Calculated properties

- monoclinic O2Zr, complex of Ge replacing Zr and a F interstitial (Ge_Zr–F_i), charge 0, spin 1/2, about C1 symmetry, nucleus: Zr with 8 O at 2.05 to 2.38 Å, 2.23 Å from the atom with the most spin: r2SCAN on HSE06 geometries (remark: a lower, rearranged state exists) ⁹¹Zr nuclear quadrupole coupling constant (NQCC) 26.2 MHz, ∫(ρ↑ − ρ↓) dV over the atom's Voronoi cell -0.014 electrons